formula	space group	system	theory	work function [eV]
orthorhombic Er<sub>2</sub>InTe (010)	Cmcm, No. 63	-	r2SCAN	3.4
orthorhombic WPt<sub>2</sub> (015)	Immm, No. 71	-	r2SCAN	5.3
tetragonal ZrFe<sub>2</sub>Si<sub>2</sub> (116)	I4/mmm, No. 139	spin polarization neglected	r2SCAN	4.3
orthorhombic NiGeSb (100)	Pbca, No. 61	spin polarization neglected	r2SCAN	4.5
tetragonal Zr<sub>5</sub>RuSb<sub>2</sub> (100)	I4/mcm, No. 140	-	PBEsol	3.9
orthorhombic ThTaC<sub>2</sub> (112)	Pnma, No. 62	-	r2SCAN	3.9
CsCl-type LaTl	Pm-3m	(110) surface	r2SCAN	3.0
Co2VSi	Fm-3m	(111) surface	r2SCAN	4.8